DFT-PBEsol run on Ga2AlInO6 (#146) (remark: doubtful: it includes the strain energy of another functional's geometry) finished: energy of mixing ΔE_mix (reference states: GaAlO3 and GaInO3, both in space group R-3) = 23.43 meV atom⁻¹
DFT-PBE run on Ga4AlIn3O12 (R3) finished: energy of mixing ΔE_mix (reference states: GaAlO3 and GaInO3, both in space group R-3) = 26.20 meV atom⁻¹